With DFT-r2SCAN, we obtain for TaAl4 in I4/m, tetragonal a resistivity times mean free path along worst axis of 20.7 ×10⁻¹⁶ Ω m². Calculations on SrZn2GaSi in I4mm, tetragonal with DFT-r2SCAN yield a resistivity times mean free path along worst axis of 30.3 ×10⁻¹⁶ Ω m². With DFT-r2SCAN, we obtain for TiPt2Al2 in Pmmn, orthorhombic a resistivity times mean free path along worst axis of 52.9 ×10⁻¹⁶ Ω m². With DFT-r2SCAN, we obtain for SrPd3Ga9 in C2/m, monoclinic a resistivity times mean free path along worst axis of 20.4 ×10⁻¹⁶ Ω m². With DFT-r2SCAN, we obtain for BaCoNiGe2 in I-4m2 a resistivity times mean free path along worst axis of 61.8 ×10⁻¹⁶ Ω m². Calculations on MnRhGe in Pnma, orthorhombic with DFT-r2SCAN yield a resistivity times mean free path along worst axis of 27.7 ×10⁻¹⁶ Ω m² and a spin polarisation of current of 53 %. With r2SCAN+rVV10, we obtain for La4P3 in R-3m, rhombohedral a resistivity times mean free path along worst axis of 88.6 ×10⁻¹⁶ Ω m² and a spin polarisation of current of -19 %. With DFT-r2SCAN, we obtain for Sc6Co5Cu in Immm, orthorhombic a resistivity times mean free path along worst axis of 16.8 ×10⁻¹⁶ Ω m² and a spin polarisation of current of 77 %. With DFT-r2SCAN, we obtain for YNb4S8 in P63/mmc a resistivity times mean free path along worst axis of 154 ×10⁻¹⁶ Ω m² and a spin polarisation of current of 9 %. Calculations on Sc2Pt6Al15 in Cmcm, orthorhombic with DFT-r2SCAN yield a resistivity times mean free path along worst axis of 39.2 ×10⁻¹⁶ Ω m². With DFT-r2SCAN, we obtain for ScPd3Ga2 in P63/mmc, hexagonal a resistivity times mean free path along worst axis of 20.9 ×10⁻¹⁶ Ω m². Calculations on Sc2TiB6 in P6/mmm with DFT-r2SCAN yield a resistivity times mean free path along worst axis of 16.4 ×10⁻¹⁶ Ω m². With DFT-r2SCAN, we obtain for YNi3Ga2 in P6/mmm, hexagonal a resistivity times mean free path along worst axis of 17.9 ×10⁻¹⁶ Ω m². With DFT-r2SCAN, we obtain for La2Pt3Ga4Sn in P-4m2, tetragonal a resistivity times mean free path along worst axis of 44.0 ×10⁻¹⁶ Ω m². Calculations on Ba4Sn2O in P21/m with DFT-r2SCAN yield a resistivity times mean free path along worst axis of 549 ×10⁻¹⁶ Ω m². With DFT-r2SCAN, we obtain for Zr8Co3Au in C222, orthorhombic a resistivity times mean free path along worst axis of 23.3 ×10⁻¹⁶ Ω m² and a spin polarisation of current of -7 %. Calculations on Hf2RhPt in Pmc21 with DFT-r2SCAN yield a resistivity times mean free path along worst axis of 17.9 ×10⁻¹⁶ Ω m². Calculations on V6CrMn in Amm2, orthorhombic with DFT-r2SCAN yield a resistivity times mean free path along worst axis of 9.89 ×10⁻¹⁶ Ω m² and a spin polarisation of current of 37 %. Calculations on W2Mo in I4/mmm, tetragonal with DFT-r2SCAN yield a resistivity times mean free path along worst axis of 8.40 ×10⁻¹⁶ Ω m². With DFT-r2SCAN, we obtain for Sr2Pd3In5 in Cmc21 a resistivity times mean free path along worst axis of 42.7 ×10⁻¹⁶ Ω m². Calculations on TiCuZn2 in P4/mmm with DFT-r2SCAN yield a resistivity times mean free path along worst axis of 18.4 ×10⁻¹⁶ Ω m². Calculations on BaCoIrP2 in I-4m2, tetragonal with DFT-r2SCAN yield a resistivity times mean free path along worst axis of 17.3 ×10⁻¹⁶ Ω m². With DFT-r2SCAN, we obtain for YPd12Bi3 in P4/mmm a resistivity times mean free path along worst axis of 69.2 ×10⁻¹⁶ Ω m². With DFT-r2SCAN, we obtain for Sc4Ni2Cu3 in P-3m1, trigonal a resistivity times mean free path along worst axis of 18.2 ×10⁻¹⁶ Ω m².